Computed values

When Y2CeNa3S6 in #12 is calculated with DFT-r2SCAN, the Ce 5d electron count per atom (filled states) is 1.8, the Ce 4f electron count per atom (filled states) is 1.2, the centroid of the occupied Ce 4f PDOS (E_VBM = 0) is -0.30 eV, the Y 4d electron count per atom (filled states) is 1.7, the S 3p electron count per atom (filled states) is 4.9 and the centroid of the occupied S 3p PDOS (E_VBM = 0) is -3.33 eV.
We ran DFT-r2SCAN on Ir2NbScSb2 in #31 and found that its nearest-neighbour bond length d(Nb–Ir) is 2.55 angstrom, its nearest-neighbour bond length d(Ir–Sb) is 2.66 angstrom and its nearest-neighbour bond length d(Sc–Ir) is 2.74 angstrom.